Calculated properties

At the ωB97M-V//ωB97X-D3(BJ) level, the PO(OH)2 + H⁺ dissociation channel of isolated H3PO3⁺ (parent molecule: phosphonic acid) (remark: not checked against measurements) shows a dissociation energy at 0 K of 6.76 eV.

At the ωB97M-V//ωB97X-D3(BJ) level, the gas-phase dissociation GeHMe2⁻ → GeHMe + CH3⁻ (remark: not checked against measurements) shows a dissociation energy at 0 K of 3.29 eV.

According to ωB97M-V//ωB97X-D3(BJ), the GaCl(OCH2CF3) + Cl⁺ dissociation channel of isolated GaCl2(OCH2CF3)⁺ (remark: not checked against measurements) has a dissociation energy at 0 K of 6.89 eV.

According to ωB97M-V//ωB97X-D3(BJ), the CF3⁺ + OCH3 dissociation channel of isolated CF3OCH3⁺ (parent molecule: methyl trifluoromethyl ether) (remark: not checked against measurements) has a dissociation energy at 0 K of 2.04 eV.

According to ωB97M-V//ωB97X-D3(BJ), the CoCl2⁺ + PH3 dissociation channel of isolated CoCl2(PH3)⁺ (remark: not checked against measurements; a ground state's spin is unsure) has a dissociation energy at 0 K of 2.10 eV.

At the ωB97M-V//ωB97X-D3(BJ) level, the unimolecular decomposition CoCl2(NH2)⁻ → Cl + CoCl(NH2)⁻ in vacuum (remark: not checked against measurements) shows a dissociation energy at 0 K of 4.01 eV.

At the ωB97M-V//ωB97X-D3(BJ) level, the SiOBr + H⁺ dissociation channel of isolated Si(O)HBr⁺ (remark: not checked against measurements; the ion is at best metastable) shows a dissociation energy at 0 K of 6.47 eV.

At the ωB97M-V//ωB97X-D3(BJ) level, the gas-phase dissociation CH2OMe⁻ (rearranged) → OCH3 + CH2⁻ (parent molecule: methoxymethyl radical) (remark: not checked against measurements) shows a dissociation energy at 0 K of 5.27 eV.